First-principles data

HSE06 (partly with r²SCAN force constants) + T-matrix and Boltzmann transport run on 3C-SiC, nitrogen interstitial, charge 0, 1 unpaired e⁻, defect conc. 1E20/cm³ (remark: the same calculation in r2SCAN missed its lab check; leaves out scattering by the defect's spin or reorientation; may not be converged in the phonon mesh; from a small supercell, whose images affect the defect strongly) finished: lattice thermal conductivity at 300 K (with only the defect's force-constant change, as if it had no mass) = 261 W/(m K)